Computed values

crystal  case  method  remark  ΔE_sub of Cl relative to the most stable Cl state there [eV]  ΔE(Cl_Cu–V_Cu) vs. the lowest-energy Cl configuration there [eV]  Cl interstitial(cy) energy relative to the Cl ground-state configuration there [eV]
Cl diffusion along the coincidence interface between Cu (111) and the O-terminated (0001) face of α-quartz SiO2  lattices matched 4:1 by surface cells, in-plane rotation 0°, SiO2 lattice strained to fit by 2.8% and 2.8%  r²SCAN  this method missed its lab check; an idealized interface  0.16  0.00  0.39